First-principles data

With SevenNet-l3i5 (machine-learned potential), we obtain for Co2MnPt in P4/mmm, No. 123 a G_VRH of 85.51 GPa, a Young's modulus (Voigt–Reuss–Hill average) of 214.3 GPa, a single-crystal elastic constant C11 of 248.8 GPa, a single-crystal elastic constant C12 of 174.8 GPa, a single-crystal elastic constant C13 of 86.36 GPa and a single-crystal elastic constant C33 of 173.3 GPa.
Calculations on In6NSb5 in Pmm2, No. 25 with PBEsol yield a calculated band gap E_g of 0.00 eV.
Calculations on KMoO6Os in P-31m, No. 162 with r2SCAN yield an average volume per atom of 15.4 Å³ per atom.
Calculations on HgPtSr2 in R3m, No. 160 with PET-MAD-S 1.6 (machine-learned potential) (remark: without LO-TO splitting) yield a highest-frequency Γ mode without LO–TO splitting of 135 cm-1.
With PBEsol+D3, we obtain for C6F8O4 in P-1, No. 2 (at 4.5 GPa) a calculated minimum direct band gap of 2.909 eV.
Calculations on BST50 (BaSrTi2O6) in P4mm, No. 99 (-0.8% biaxial strain in the (001) plane) with PBEsol yield a softest optical mode frequency at q = 0 (negative if unstable) of 89.29 cm-1, a direction-averaged optical dielectric constant of 6.181, a long-wavelength refractive index n_∞ averaged over polarisation directions of 2.486 and a refractive index difference n_e − n_o of -0.116. Experiment gives Ba0.5Sr0.5TiO3 (alloy, Pm-3m) an electronic permittivity of 5.48 (298 K, square of refractive index, film deposited at 50% OMR, refractive index squared) and a refractive index of 2.37 (film, at 600 nm, 298 K).
With MACE-MPA-0 (machine-learned potential), we obtain for Ca2Mo2NO5 in P4/mmm, No. 123 a G_VRH of 59.98 GPa, a Young's modulus (Voigt–Reuss–Hill average) of 160.0 GPa, a single-crystal elastic constant C11 of 235.8 GPa, a single-crystal elastic constant C12 of 118.6 GPa, a single-crystal elastic constant C13 of 108.8 GPa and a single-crystal elastic constant C33 of 310.5 GPa.
Calculations on Ge2K2Se5 in P21/c, No. 14 with PBEsol yield a conduction-band effective mass of 0.37 m_0.